Compound  Case  Functional  Remark  ¹⁷O quadrupole coupling C_Q (eQV_zz/h) [MHz]  Electric field gradient asymmetry parameter
a-InGaZnO4 model prepared by cooling at 270 K/ps  O atom (bonded to 2 In and 2 Zn; 3.61 Å from the defect) at an O vacancy holding one H (charge +1; as H on metal; the missing O was bonded to 1 In and 2 Zn; nearest metals Zn at 1.8 Å, In at 2.2 Å, Zn at 2.3 Å, In at 2.8 Å and Ga at 3.1 Å)  DFT (r2SCAN)  such values missed their lab check; a learned potential made the glass; includes a lasting rearrangement of the glass; the sign means little, as η is near 1  4.20  0.93